{"formula": "dried amorphous SiO2 surface with strained, exposed Si and a free OH density of 1.4 nm⁻²", "case": "N atom (in C2H6N; bonded to 2 C, and to Si of the surface) of reacted ZrCp(NMe2)3 (split into C9H17N2Zr (on O) and C2H6N (on Si)), surface coverage 0.69 nm⁻²", "xc": "HSE06 ΔSCF on r²SCAN+rVV10 geometries", "remark": "not checked against measurements; one small patch, and a learned potential made the glass; the surface is metastable, as it has a lower form; other products may be lower", "N 1s core-level shift relative to N bonded to 2 C and Zr in gas-phase ZrCp(NMe2)3 [eV]": 1.33}
{"formula": "β-Si3N4", "sg": "P63/m", "case": "O on N's site next to a vacancy of N, charge 0, on the N site with 3 Si at 1.73 Å and the N site with 3 Si at 1.73 to 1.74 Å, atom: N with 3 Si at 1.71 to 1.72 Å, 3.1 Å from the defect", "xc": "PBEsol ΔSCF on r²SCAN geometries", "remark": "such values missed their lab check", "N 1s core-level shift relative to the same site in the perfect crystal [eV]": -0.54, "ΔEB(N 1s) relative to the perfect-crystal N site average [eV]": -0.44}
{"formula": "monoclinic hafnium oxide", "case": "H_i-N_O pair, charge 0, on the O site with 3 Hf at 2.04 to 2.14 Å, atom: N with 1 H at 1.03 Å, 3 Hf at 2.11 to 2.19 Å and 2 O at 2.58 to 2.63 Å, part of the defect", "xc": "r²SCAN ΔSCF", "remark": "such values missed their lab check", "N 1s core-level binding energy shift relative to substitutional N on the O site in charge state -1 [eV]": 1.13, "initial-state N 1s binding-energy shift with respect to the N_O defect with charge -1 [eV]": 0.57, "final-state screening term in ΔEB(N 1s) relative to N_O(q = -1) [eV]": 0.56}